PBEsol run on VFeGa, (110) film, about 10 Å thick, with Al for the outermost Ga finished: mean NN distance = 2.351 angstrom, geometric thickness (center to center of the outermost atoms) = 8.529 angstrom, substituent–host nearest-neighbor distance in the film = 2.544 angstrom